Computed values

ordered In0.5Al0.5Sb (I-42d, #122), +3% biaxial strain in (001), no Poisson relaxation
functional: PBEsol
lowest optical phonon at the zone centre (negative if imaginary): 49.64 cm⁻¹

AlB3As4 (P-43m, #215)
functional: PET-OMat-S (machine-learned potential)
lowest optical phonon at the zone centre (negative if imaginary): 143.3 cm⁻¹

α-Ta2C (P-3m1), +1% biaxial strain in the (0001) plane
functional: PBEsol
lowest optical phonon at the zone centre (negative if imaginary): 126.6 cm⁻¹

lead titanium oxide (PbTiO3) (P4mm, #99), +3.6% biaxial strain in (100), no Poisson relaxation
functional: LDA
lowest optical phonon at the zone centre (negative if imaginary): 32.96 cm⁻¹
mean electronic relative permittivity: 7.044
long-wavelength refractive index (mean over directions): 2.654
lab value: unstrained PbTiO3 (P4mm): electronic permittivity = 7 (300 K), refractive index = 2.6977 (at 589 nm)

2H-copper scandium oxide (P63/mmc, #194), constrained to the CuInO2 lattice
functional: MACE-MPA-0 (machine-learned potential)
lowest optical phonon at the zone centre (negative if imaginary): 53.83 cm⁻¹

Al3PAs2 (I-4m2)
functional: LDA
lowest optical phonon at the zone centre (negative if imaginary): 92.36 cm⁻¹

tantalum diselenide (TaSe2) (P63/mmc, #194)
functional: PBE+D3(BJ)
lowest optical phonon at the zone centre (negative if imaginary): 18.58 cm⁻¹

AlGaInSb3 (Imm2, #44), +2% biaxial strain in (100), no Poisson relaxation
functional: PET-OMat-S (machine-learned potential)
lowest optical phonon at the zone centre (negative if imaginary): 45.18 cm⁻¹